AlN (P63mc), cleavage through a sheet of Fe on Al sites in the (10-10) plane, wurtzite structure, 1.62 Fe per nm² or 1 per 4 primitive cells of the plane, neutral cell, cut between atomic planes 1.79 Å apart, with Al and N outermost on both sides, with Fe on the relaxed surface after cleaving by r²SCAN (remark: may depend on the slab's thickness; on a k-mesh that may miss the band edges) → theoretical energy gap of the slab with surface states taken into account 1.11 eV